Computed values

BaPtAs2 (Cmcm) by r2SCAN → volume 23.5 Å³ per atom